Simulation summary

Q: What does HSE06-D3(BJ)//r2SCAN+rVV10 give for the reaction O-H* + Al(acac)3 → O-Al(acac)2* + Hacac (first ligand exchange) on α-Al₂O₃(0001) hydroxylated to 15.3 bridging OH/nm² (simulation box cross-sectional area: 1.37 nm2) (remark: not checked against measurements; other bonds change too)?
A: The energy of reaction ΔEr (reactants and products both separated) is -0.21 eV, the E(adsorbed products before desorption) − E(separated reactants) is -0.63 eV and the ΔE for desorption of the volatile product is 0.42 eV.